Q: What does HSE06 give for a neutral Ti-on-Hf antisite in Hf3Ti4TaN8 (R-3m) (32-atom cell, from the pure elements) (remark: doubtful: it includes the strain energy of another functional's geometry)?
A: The formation energy is -0.2 eV.

Task: estimate the PBEsol result for a v_Co[0] center in NbRuCoNi (Pmmm) (vs. pure elements, 32 atoms/cell).
Answer: formation energy 2.0 eV

Q: What does HSE06 give for a v_Sb[0] center (site 6 of 6) in Ga2Al2AsSb3 (Pm) (vs. pure elements, 32 atoms/cell) (remark: doubtful: it includes the strain energy of another functional's geometry)?
A: The formation energy is 3.2 eV.

Task: estimate the r²SCAN+rVV10 result for a neutral Ga-on-Sb antisite (site 3 of 3) in Ga6AlAs4Sb3 (P1) (28-atom cell, from the pure elements) (remark: doubtful).
Answer: formation energy 1.4 eV

Task: estimate the SevenNet-l3i5 (machine-learned potential) result for a v_Pd[0] center (next to 4 As) in Zr3Pd3NiAs4 (Pm) (vs. pure elements, 33 atoms/cell).
Answer: formation energy 0.9 eV

Task: estimate the PET-MAD-S 1.6 (machine-learned potential) result for a B_i[0] center in Ca3Pd2 (R-3) (30-atom simulation cell, Pd-rich chemical potentials).
Answer: formation energy 1.3 eV

Q: What does PET-OMat-S (machine-learned potential) give for a v_Si[0] center in LaZnSi (I4_1md) (vs. pure elements, 30 atoms/cell)?
A: The formation energy is 2.2 eV.

Q: What does r2SCAN give for an In_Au[0] center (3-fold site) in Ca3Au4Zn2In2 (P-3m1) (vs. pure elements, 33 atoms/cell)?
A: The formation energy is 0.6 eV.